Computed values

At the DFT-LDA level, Na$_{5}$LiS$_{6}$ (Amm2, orthorhombic) (under biaxial strain of -2.25% in the (001) plane, other dimensions fixed) shows a conduction-band effective mass of 0.33 m_e.

At the DFT (PBEsol) level, Ga$_{3}$ScO$_{6}$ (Cm, monoclinic) shows a conduction-band effective mass of 0.30 m_e.

At the DFT (PBEsol) level, ordered Sn$_{0.1}$Si$_{0.4}$Ge$_{0.5}$ (I$\bar{4}$, tetragonal) (uniaxial strain ε = -1.6% along [001]) (remark: doubtful: the gap is so narrow that the bands may be inverted) shows a conduction-band effective mass of 0.26 m_e.

At the DFT (PBEsol) level, ordered Sn$_{0.125}$Si$_{0.875}$C (Cm, monoclinic) (biaxially strained by -0.5% in the (001) plane) shows a conduction-band effective mass of 0.29 m_e.

At the DFT (PBE) level, olivine-type Mg$_{2}$SnS$_{4}$ (uniaxial strain ε = +2.4% along [010]) shows a conduction-band effective mass of 0.28 m_e.

According to DFT-LDA, cubic zirconia (Fm$\bar{3}$m, cubic) has a conduction-band effective mass of 0.73 m_e.

According to DFT (PBE), a sheet of germanium monosulfide (GeS) (in-plane ε$_{xx}$ = ε$_{yy}$ = +1.2%) (remark: doubtful: it relaxed to a cell whose proportions differ from the given one's by over 8%) has a conduction-band effective mass of 0.34 m_e.

According to DFT (PBEsol), Cu3In2AlO6 (P-3m1) (-0.5% biaxial strain in the (10-10) plane) has a conduction-band effective mass of 0.56 m_e.

At the DFT (PBEsol) level, Cs$_{4}$SnPb$_{3}$Br$_{12}$ (Im$\bar{3}$m, cubic) shows a conduction-band effective mass of 0.17 m_e.

According to DFT (PBE), Al3GaN4 (P3m1) (at 4.5 GPa) has a conduction-band effective mass of 0.29 m_e.

At the WC level, BaPb$_{2}$S$_{3}$ (P$\bar{3}$m1, trigonal) shows a conduction-band effective mass of 0.23 m_e.

According to GLLB-SC, Sr$_{2}$SnS$_{4}$ (Ama2, orthorhombic) (uniaxial strain ε = -1% along [100]) has a conduction-band effective mass of 0.60 m_e.